| crystal | symmetry | case | functional | remark | result |
|---|---|---|---|---|---|
| Co4Pd5PtNi2 | P1 | P1 order with 25% unlike pairs | HSE06 hybrid DFT | doubtful: it includes the strain energy of another functional's geometry | enthalpy of formation -0.27 eV per atom |
| O<sub>8</sub>Sn<sub>3</sub>Zr | Cm, no. 8 | - | r2SCAN meta-GGA | - | enthalpy of formation -2.23 eV per atom |
| HfSe<sub>4</sub>Te | C2/m, no. 12 | - | PET-MAD-S 1.6+D3(BJ) (machine-learned potential) | - | polycrystalline shear modulus in the Voigt-Reuss-Hill approximation 17.37 GPa; E<sub>VRH</sub> 42.86 GPa; isotropic Poisson ratio (VRH) 0.233 |
| F<sub>3</sub>Pd | R-3c, no. 167 | under biaxial strain of +3.6% in the (10-10) plane, other dimensions fixed | r2SCAN meta-GGA | - | density of states N(E) averaged over approximately E<sub>F</sub> ± 0.2 eV 0.528 states/eV per atom; energy relative to the unstrained structure 7.990 meV per atom; average in-plane stress (tensile positive) 3.405 GPa |
| ReTa<sub>4</sub> | I4/m, no. 87 | external pressure of 10 GPa | PET-OMAD-S (machine-learned potential) | - | V/N 16.2 Å³/atom |
| ZrCu3S4 | P-43m | -1.5% biaxial strain in the (001) plane | LDA (VWN) | - | density of states N(E) averaged over approximately E<sub>F</sub> ± 0.2 eV 0.987 states/eV per atom |
| W3GaC2 | P63/mmc | - | DFT (PBEsol) | - | enthalpy of formation 0.10 eV per atom |
| MoO<sub>2</sub> | Pa-3, no. 205 | using the RuO<sub>2</sub> cell parameters | MACE-MPA-0 (machine-learned potential) | - | polycrystalline shear modulus in the Voigt-Reuss-Hill approximation 109.2 GPa; E<sub>VRH</sub> 299.6 GPa; elastic stiffness c11 519.0 GPa; elastic stiffness c12 321.4 GPa; elastic stiffness c44 116.8 GPa; isotropic Poisson ratio (VRH) 0.371 |
| Br<sub>5</sub>In<sub>2</sub>K<sub>3</sub> | I4/mmm, no. 139 | -2.4% isotropic strain within the (100) plane | r2SCAN meta-GGA | - | V/N 35.3 Å³/atom |
| Tl2YBiS4 | P2/m | on the lattice of K2YBiS4 | PBE0 | - | computed direct band gap 2.389 eV |
| SrTaO3 | I4/mcm | +0.5% uniaxial strain along [110] | DFT (PBEsol) | - | density of states N(E) averaged over approximately E<sub>F</sub> ± 0.2 eV 0.242 states/eV per atom; energy relative to the unstrained structure 0.265 meV per atom; uniaxial normal stress (compression negative) 1.587 GPa |
| AuCoNa<sub>2</sub>O<sub>4</sub> | Pm, no. 6 | external pressure of 2 GPa | DFT (PBEsol) | - | longest Au bond length in the first coordination shell 1.984 Å; ΔV/V<sub>0</sub> -5.587 % |
| Al<sub>4</sub>C<sub>4</sub>FeMnMo<sub>6</sub> | Cm, no. 8 | - | HSE06 hybrid DFT | - | net magnetic moment μ 0.19 μB per atom |
| AgAu<sub>6</sub>Pt | I4/mmm, no. 139 | using the MgPtAu<sub>6</sub> cell parameters | MACE-MPA-0 (machine-learned potential) | - | polycrystalline shear modulus in the Voigt-Reuss-Hill approximation 27.20 GPa; E<sub>VRH</sub> 76.73 GPa; elastic stiffness c11 167.3 GPa; elastic stiffness c12 137.0 GPa; elastic stiffness c13 128.8 GPa; elastic stiffness c33 163.3 GPa |
| Y5ScSb6 | C2/m | - | PET-OMat-S (machine-learned potential) | - | compression modulus 58 GPa |
| AlRuTa | Amm2, no. 38 | - | PET-MAD-S 1.6 (machine-learned potential) | - | enthalpy of formation -0.40 eV per atom |
| Co<sub>3</sub>GaMn<sub>2</sub> | P-3m1, no. 164 | - | MACE-MPA-0 (machine-learned potential) | - | enthalpy of formation -0.18 eV per atom |
| CuGa<sub>2</sub>Ir<sub>4</sub>Mn | P4/mmm, no. 123 | - | DFT (PBEsol) | not the ground state | enthalpy of formation -0.24 eV per atom |
| GeSiC | I-4m2 | +1.5% biaxial strain in the (001) plane | HSE06 hybrid DFT | doubtful | computed direct band gap 0.609 eV |
| AlAs<sub>2</sub>In<sub>4</sub>P<sub>3</sub> | Imm2, no. 44 | - | HSE06 hybrid DFT | - | computed band gap 1.17 eV |
| Al<sub>2</sub>Ga<sub>6</sub>N<sub>5</sub>Sb<sub>3</sub> | R3m, no. 160 | - | DFT (PBEsol) | - | V/N 16.3 Å³/atom |
| PtRuW<sub>2</sub> | P4/mmm, no. 123 | - | SCAN | - | V/N 14.6 Å³/atom |
| CdHgMgS<sub>4</sub>Zn | Cm, no. 8 | - | BEEF-vdW | - | CBM effective mass 0.14 m₀ |
| AlBLi<sub>2</sub>Se<sub>4</sub> | I-4, no. 82 | - | OFR2 | - | computed band gap 2.73 eV |